Simulation summary

When the (103) surface of ZrAgZn in P4/nmm (slab: large) is calculated with r²SCAN, the adsorption energy of F by r2SCAN is -2.85 eV.
When the (01-11) face of alpha-Ta2C in #164 is calculated with r²SCAN, the adsorption energy of F by r2SCAN is -2.336 eV.
We ran r²SCAN on the (121) face of HfTiRe in #74 and found that its adsorption energy of F by r2SCAN is -3.16 eV.
When the (11-22) face of ZrPtGa in #190 is calculated with r²SCAN, the adsorption energy of F by r2SCAN is -2.169 eV.
We ran r²SCAN on the (10-10) face of AcCu3 in #194 and found that its adsorption energy of F by r2SCAN is -2.762 eV.
We ran r²SCAN on the (201) surface of Fe2Ni5 in C2/c and found that its adsorption energy of F by r2SCAN is -1.07 eV.
We ran r²SCAN on the (10-10) face of ZrMn2 in #194 and found that its adsorption energy of F by r2SCAN is -2.519 eV.
We ran r²SCAN on the (01-12) surface of L11 NiCu in R-3m and found that its adsorption energy of F by r2SCAN is -0.50 eV.
When the (103) face of tetragonal BaNi2As2 in #139 is calculated with r²SCAN, the adsorption energy of F by r2SCAN is -1.712 eV.
We ran r²SCAN on the (11-21) face of ThNiAl in #189 and found that its adsorption energy of F by r2SCAN is -2.457 eV.
When the (111) face of cubic Laves phase TaBe2 is calculated with r²SCAN, the adsorption energy of F by r2SCAN is -2.191 eV.
We ran r²SCAN on the (10-110) face of Zr5C4O in #166 (slab: large) and found that its adsorption energy of F by r2SCAN is -2.78 eV.
We ran r²SCAN on the (11-20) face of Zr6CoGa2 in #189 and found that its adsorption energy of F by r2SCAN is -3.012 eV.
When the (102) face of CoNiAl2 in #123 is calculated with r²SCAN, the adsorption energy of F by r2SCAN is -0.966 eV.
We ran r²SCAN on the (0001) face of Li3YNi8 in #160 and found that its adsorption energy of F by r2SCAN is -1.972 eV.
When TaCoB2 in #62 is calculated with r²SCAN, the adsorption energy of F by r2SCAN is -1.512 eV.
When the (001) face of SrIrAl4Si2 in #123 is calculated with r²SCAN, the adsorption energy of F by r2SCAN is -1.356 eV.
We ran r²SCAN on the (103) face of ScTi2N2 in #71 and found that its adsorption energy of F by r2SCAN is -2.782 eV.
When the (100) face of rock-salt HfN in #225 (slab: large) is calculated with r²SCAN, the adsorption energy of F by r2SCAN is -2.873 eV.
We ran r²SCAN on the (112) face of Fe3B4 in #71 and found that its adsorption energy of F by r2SCAN is -0.968 eV.
When Zr4BN2 in #63 is calculated with r²SCAN, the adsorption energy of F by r2SCAN is -3.308 eV.
When the (130) face of Ti3ZnO in #63 is calculated with r²SCAN, the adsorption energy of F by r2SCAN is -2.664 eV.
We ran r²SCAN on the (110) face of L21 Fe2TiAl (slab: large) and found that its adsorption energy of F by r2SCAN is -1.871 eV.
When the (110) face of Ti3TcZn2 in #123 is calculated with r²SCAN, the adsorption energy of F by r2SCAN is -2.38 eV.